Calculated properties

HSE06//r2SCAN+rVV10 run on Br-covered Si(100) at 10.2 Br atoms/nm², starting from the clean p(2×2) buckled-dimer surface, removal of one surface atom as SiBr4(g), 1.18 nm² slab cell (remark: not checked against measurements; a rebuilt layer, which a real surface needn't reach; an upper bound) finished: E_rem, lowest value among the sites found, any ligands sourced from the surface = 0.42 eV
PBEsol run on polar o-phase of ZrO2 (Pca2_1) with Sn substituting 3.12% of the cations and 3.12% of the O sites left vacant without charge compensation, zero stress, single Zr31SnO62 SQS cell, homogeneous polarization switching with polar and spacer layers interchanged (remark: the same calculation in r2SCAN+rVV10 missed its lab check; real films switch at far lower fields) finished: intrinsic E_c from the steepest slope of the path (forward) = 8.5 MV/cm, backward-switching intrinsic E_c, from the steepest gradient of the energy–polarization path = 8.3 MV/cm
HSE06 ΔSCF on r2SCAN geometries run on hafnon (hafnium(IV) silicate), vacancy on the Hf sublattice, charge 0, atom: Hf with 7 O at 1.97 to 2.23 Å, 3.7 Å from the defect (remark: such values missed their lab check, which had only other elements; the frozen core may make Hf's shifts 10 to 20% too large) finished: Hf 4f XPS chemical shift relative to the defect-free host = -0.32 eV
transition-state theory on rev-vdW-DF2//r2SCAN+rVV10 run on otherwise clean Si(001)-2×1, with its top layer of Ge, reaction SiH2CH3* → SiH(CH3)* + H* (decomposition of an adsorbed fragment; the group's H moves to a surface Ge atom that is three or more bonds from its site, and its Si atom bonds to a surface Ge atom that is two bonds from its site) at the two atoms of one dimer (Ge-SiH2CH3 and Ge-H), 2.36 nm² cell (remark: r2SCAN+rVV10 missed its lab check on barriers; a state with two lone dangling bonds may have a lower, spin-polarized form; the saddle may be that of another motion) finished: log k (base 10, s⁻¹), 400 °C = 2.4, log k (base 10, s⁻¹), 600 °C = 4.7, log k (base 10, s⁻¹), 800 °C = 6.2, log k (base 10, s⁻¹), 1000 °C = 7.2
HISS run on Cl on O's site in amorphous Ga2O3, at an O site originally bonded to Ga at 1.81 Å, Ga at 1.89 Å, Ga at 1.90 Å, Fermi level at the conduction band minimum, against ½Cl2 and ½O2 (remark: a learned potential made the glass; not checked against measurements; one site in one model; the ion has left its site, so it's more like an interstitial near a neutral vacancy) finished: E_form, charge state -1 = 2.74 eV
RPBE//rev-vdW-DF2 run on NH3* + F* → NH2* + HF* step on the (110) surface of RhAl with mixed Al/Rh termination (remark: a lower minimum lies just before the saddle) finished: E_act vs. separately adsorbed reactants = 1.18 eV
transition-state theory on HSE06-D3(BJ)//r2SCAN+rVV10 run on OH-functionalized 4H-SiC(0001) with one group on each top-layer Si atom, reaction O-H* + Ru(tmm)(CO)3 → O-Ru(CO)3(tmm·H)* (Ru(tmm)(CO)3 = tricarbonyl(trimethylenemethane)ruthenium), in-plane cell area 0.98 nm², pressure of the gas 10 Pa (remark: r2SCAN+rVV10 missed its lab check on sticking probabilities; on the hexagonally stacked one of this polytype's two terraces; the product can fall back, so it assumes a further step that takes 1 s; with estimated vibrations) finished: log10 of the site-normalized net reaction rate in s⁻¹ at 150 °C, with competing channels neglected = -21.9, log10 of the site-normalized net reaction rate in s⁻¹ at 250 °C, with competing channels neglected = -20.2, log10 of the site-normalized net reaction rate in s⁻¹ at 350 °C, with competing channels neglected = -19.0, log10 of the site-normalized net reaction rate in s⁻¹ at 450 °C, with competing channels neglected = -18.1
scalar-relativistic MP2 run on free pair of neutral arsenic and lutetium atoms, lowest-energy electronic solution found, vs. two non-interacting atoms (remark: not checked against measurements) finished: energy relative to the separated atoms at R = 1.2 Å = 72.43 eV, energy relative to the separated atoms at R = 1.3 Å = 46.05 eV, energy relative to the separated atoms at R = 1.4 Å = 29.36 eV, energy relative to the separated atoms at R = 1.5 Å = 18.78 eV, energy relative to the separated atoms at R = 1.6 Å = 11.57 eV, energy relative to the separated atoms at R = 1.8 Å = 2.922 eV
ωB97M-V//ωB97X-D3(BJ) run on gaseous Mg(allyl)2, name: bis(allyl)magnesium (remark: not checked against measurements) finished: vertical IP = 7.72 eV, adiabatic IE = 7.22 eV, adiabatic EA (anion rearranges during geometry optimization) = 0.21 eV, VDE (rearranged anion) = 1.00 eV
HSE06 on r2SCAN+rVV10 geometries run on w-InN with a 180° domain wall on (21-30), IDB*-type boundary kinked every 2½ cells, advancing by displacement of its kinks, biaxially strained by -2% in the plane normal to the polar axis (remark: not checked against measurements) finished: DW energy = 255.7 mJ/m², energy barrier for domain-wall motion by one step, per unit area = 172.0 mJ/m²
r2SCAN run on molybdenum monophosphide [P-6m2], self-supporting film (orientation (10-10), thickness 0.56 nm), 4-atomic-layer film with inequivalent surfaces, P termination on top, at 300 K, current parallel to [0001], atomic-sphere projection finished: proportion of the total ballistic conductance G_bal in atomic plane 1 from the top (a plane of phosphorus) = 9.6 %, proportion of the total ballistic conductance G_bal in atomic plane 2 from the top (a plane of molybdenum) = 23.5 %, proportion of the total ballistic conductance G_bal in atomic plane 3 from the top (a plane of phosphorus) = 3.4 %, proportion of the total ballistic conductance G_bal in atomic plane 4 from the top (a plane of molybdenum) = 63.5 %
HSE06 run on low quartz (silicon(IV) oxide), complex of Mg on the Si site and H at an interstitial site, N↑ − N↓ equivalent to 0 μB at q = +1 and 1 μB at q = 0, higher-lying local minimum at q = +1 (remark: it has rearranged away from the named sites; a lower electronic state was found; one vibration describes it poorly; from an extrapolated curve; such barriers missed their lab check, and real ones can be far lower) finished: classical barrier to electron trapping by the defect in charge state +1, from configuration-coordinate curves = 0.18 eV
r2SCAN with HSE06 band edges run on α-trisilicon tetranitride, Cd on the Si site, Wyckoff 6c, CN = 4 (N), d_avg = 1.73 Å, growth conditions minimizing the formation energy, with μ_Cd − μ_Cd(element) = 0 eV and μ_Si − μ_Si(element) = -1.6 eV (remark: not converged with the cell's size; not checked against measurements) finished: formation energy in the 0 charge state with the Fermi level at the valence band maximum = 7.38 eV, formation energy in the -2 charge state with the Fermi level at the valence band maximum = 10.27 eV, E_form (E_F at midgap) = 4.14 eV
r2SCAN+rVV10 run on V_N–Sb_B pair in isolated 1L h-BN (remark: the conduction band edge is a weakly bound state; such values missed their lab check) finished: transition level ε(0/+1) measured down from the CBM = 4.14 eV, transition level ε(−1/0) measured down from the CBM = 1.99 eV
HSE06-D3(BJ)//r2SCAN+rVV10 run on AlF3(s) [R-3c], etch reaction AlF3(s) + 2 CH4(g) → AlF(CH3)2(g) + 2 HF(g) (remark: only r2SCAN+rVV10 has a lab check's verdict) finished: overall reaction energy, normalized per atom removed = 6.67 eV
LAK on r2SCAN geometries run on amorphous ternary oxide containing gallium and zinc in a mole ratio of 1 to 1, Ga atom (bonded to 5 O; 3.72 Å from the defect) at interstitial H (charge +1; as a hydroxyl; nearest metals Ga at 2.4 Å, Ga at 2.4 Å, Ga at 2.9 Å, Ga at 3.1 Å and Ga at 3.7 Å) (remark: such values missed their lab check; a learned potential made the glass) finished: C_Q(⁷¹Ga) = -9.8 MHz